DFT (PBEsol) predicts that Ba2Zn2SiAl [P-6m2] has a lowest optical phonon at the zone centre (negative if imaginary) of 60.69 cm⁻¹, a resistivity from phonons at 300 K (in the basal plane) of 36.94 μΩ cm, a resistivity from phonons at 300 K (along c) of 510.8 μΩ cm, an electron-phonon coupling constant λ of 0.456 and an electrons' mean free path at 300 K of 4.469 nm.

HISS predicts that CdZn4S3Te2 [R3m] has a lowest optical phonon at the zone centre (negative if imaginary) of 31.11 cm⁻¹.

r2SCAN meta-GGA predicts that Cd2HgO3 [R-3m] has a lowest optical phonon at the zone centre (negative if imaginary) of 66.63 cm⁻¹.

DFT (PBEsol) predicts that In5N2PAs2 [R3m] (+0.8% biaxial strain in the (0001) plane) has a lowest optical phonon at the zone centre (negative if imaginary) of 31.44 cm⁻¹.

rVV10 gives CaFe2I6 [C2/m] (on the lattice of PbFe2I6) (remark: doubtful: the cell isn't fully relaxed) a lowest optical phonon at the zone centre (negative if imaginary) of -142.0 cm⁻¹.

SG4 predicts that In2Al2As3Sb [R3m] has a lowest optical phonon at the zone centre (negative if imaginary) of 25.30 cm⁻¹.

DFT (PBEsol) gives VNb2C2 [Immm] a lowest optical phonon at the zone centre (negative if imaginary) of 208.1 cm⁻¹.

r2SCAN meta-GGA predicts that MgCN2 [R-3m] (+1% biaxial strain in the (11-20) plane) has a lowest optical phonon at the zone centre (negative if imaginary) of 252.2 cm⁻¹ and a lattice thermal conductivity across the c axis at 300 K of 23.03 W/(m K).

DFT (PBEsol) gives Al5N2P2Sb [R3m] (on the lattice of Ga5N2P2Sb) a lowest optical phonon at the zone centre (negative if imaginary) of 47.40 cm⁻¹.

DFT (PBEsol) gives ScO2 [C2/m] (+3% uniaxial strain along [100]) a lowest optical phonon at the zone centre (negative if imaginary) of 198.6 cm⁻¹.

DFT (PBEsol) gives HfVGe2 [Imm2] a lowest optical phonon at the zone centre (negative if imaginary) of 74.08 cm⁻¹, an electron-phonon coupling constant λ of 0.745 and an electrons' mean free path at 300 K of 1.617 nm.

HSE06 hybrid DFT predicts that Sr2CrNbO6 [C2/m] (at 2 GPa) (remark: not the ground state) has a lowest optical phonon at the zone centre (negative if imaginary) of 33.76 cm⁻¹.

r2SCAN meta-GGA predicts that In2Al2AsP3 [P3m1] has a lowest optical phonon at the zone centre (negative if imaginary) of 45.11 cm⁻¹.

MACE-MPA-0 (machine-learned potential) gives GaSbO4 [P2/c] a lowest optical phonon at the zone centre (negative if imaginary) of 148.3 cm⁻¹.

r2SCAN meta-GGA gives Ba4Se3Te [I4/mmm] (+1% uniaxial strain along [110], other dimensions held) a lowest optical phonon at the zone centre (negative if imaginary) of 48.87 cm⁻¹, a mean electronic relative permittivity of 4.883 and a long-wavelength refractive index (mean over directions) of 2.210.

r²SCAN+D3(BJ) predicts that Zr4Ta4Se3S [I4mm] has a lowest optical phonon at the zone centre (negative if imaginary) of 67.50 cm⁻¹.